* C31H16BF13N2 (P1): r²SCAN+rVV10 electron mass (at 16° from c) 7.1 m_e, electron mass (at 17° from the normal to the bc plane) 10 m_e, electron mass (at 10° from b) 34 m_e